Ga-Zn-O in the amorphous phase (Ga:Zn at. ratio 1:2), O atom (bonded to 1 Ga and 2 Zn; 3.19 Å from the defect) at an O vacancy holding two H (charge +2; as one H on metal and a hydroxyl; the missing O was bonded to 1 Ga and 3 Zn; nearest metals Ga at 1.7 Å, Zn at 2.1 Å, Zn at 2.3 Å, Zn at 2.9 Å and Ga at 3.4 Å) by r2SCAN meta-GGA (remark: such values missed their lab check; a learned potential made the glass) => C_Q(¹⁷O) 6.37 MHz, quadrupolar asymmetry 0.25
ordered Hf$_{0.5}$Zr$_{0.5}$O$_2$ in Pc, nearest-neighbor Ta$_{\mathrm{Hf}}$–O$_{\mathrm{i}}$ pair, ordered alloy, lowest-energy configuration for each charge state by r2SCAN meta-GGA (remark: not checked against measurements) => trace of the relaxation volume tensor for q = -2, E$_F$ at the VBM 6.2 Å³, V$_{rel}$ (q = -2, E$_F$ = CBM) 2.0 Å³
dissociation of adsorbed CH$_2$OH into CHOH* and H* on Al-terminated ZrAl$_3$(110) (D0₂₃ structure) by optB88-vdW//rev-vdW-DF2 (remark: not checked against measurements) => ΔE of reaction with adsorbates at infinite separation 0.76 eV
AlN(0001), with three F for every four top Al atoms, surface F atom (bonded to Al; level with the adsorbate-free surface's top heavy atom; one of 3 alike) beside intact adsorbed ZrCl4, coverage 1.00 per nm² by HSE06 ΔSCF on r2SCAN+rVV10 geometries (remark: its lab check passed, but had no case like this; the slab has an unscreened polarization field; the slab's own field lowers the top's lines by roughly 0.55 eV against the substrate's; a bond of the surface opens) => F 1s core-level binding energy (CLBE, from the surface's pre-adsorption vacuum level, aligned to one measured peak) 690.11 eV
sublimation 1/3 Sn3(Me)6S3(s) → SnC2H6S(g), crystalline molecular solid, P21/c symmetry, primitive-cell Z = 8 by rev-vdW-DF2 (remark: this method missed its lab check on differences between like compounds) => Δ_subE_ZPE -5.2 kJ/mol
diffusion of the interstitial H in bulk tetragonal MoSi2 by r2SCAN+rVV10 (remark: the same calculation in r2SCAN missed its lab check) => migration barrier E$_m$ 0.37 eV
reaction CO2* → CO* + O* on Ni-terminated δ-Ni2Si(100) (axes b < a < c) precovered with 5.7 CO per nm², in-plane cell area 1.05 nm² by rev-vdW-DF2 (remark: this method missed its lab check on clean surfaces' barriers; the layer rearranges into a higher form than its reference, and a lower one may exist; it binds differently on the clean surface) => ΔΔE_TS (covered − clean, each vs. gas phase) 0.30 eV
monoclinic ZrO$_2$ in P2$_1$/c, nearest-neighbor Cl$_{\mathrm{O}}$–v$_{\mathrm{O}}$ pair, charge +2, spin 1/2, on the O site with 3 Zr at a mean 2.09 Å and the O site with 3 Zr at a mean 2.09 Å, about C1 symmetry, nucleus: Cl with 4 Zr at 2.43 to 3.01 Å and 4 O at 2.70 to 2.77 Å, part of the defect, 3.88 Å from the atom with the most spin by r2SCAN on HSE06 geometries (remark: the isotropic part lacks core polarization; in a test radical the isotropic part was over 25% off the all-electron value) => ³⁵Cl isotropic hyperfine coupling constant 37.9 MHz, b(³⁵Cl) (with A∥ = a + 2b) 3.91 MHz
gaseous Sc(C2H5)2Br by ωB97X-D3(BJ) => magnitude of the dipole moment 3.29 D
GaSb-I, nearest-neighbor Zn$_{\mathrm{Ga}}$–v$_{\mathrm{Sb}}$ pair, minimum-energy configuration at every charge state by DD-r2SCAN (remark: not checked against measurements) => lowest principal value of the force dipole tensor at defect charge q = 0 (positive when it dilates the crystal) -12.5 eV, median of the three elastic dipole tensor eigenvalues for the defect with charge 0 (positive when the crystal tends to expand) -2.7 eV, highest principal component of the elastic dipole tensor, P$_{max}$ (charge state 0, positive for expansion of the host) -1.3 eV
hydroxylated monoclinic HfO$_2$($\bar{1}$11) surface (2.3 terminal OH/nm², 2.3 bridging OH/nm²), N atom (in C12H30N4W; bonded to C and W, and to Hf of the surface) of reacted W(NtBu)2(NMe2)2 (turned into C12H31N4OW (with OH from the slab, on Hf and O)), 0.57 nm⁻² coverage by PBEsol ΔSCF on r2SCAN+rVV10 geometries (remark: not checked against measurements; other products may be lower) => core-level N 1s binding-energy shift (relative to N bonded to C and W in gaseous W(NtBu)2(NMe2)2) -0.31 eV
Ta4N3 in I4/mmm, In migration by the interstitial mechanism, vacancy-ordered rock-salt structure by PBEsol on r2SCAN geometries (remark: not checked against measurements) => in-plane migration barrier, (001) plane 3.58 eV, upper bound on the migration barrier for three-dimensional diffusion 3.98 eV, highest saddle-point energy along the In diffusion path relative to bulk In 12.09 eV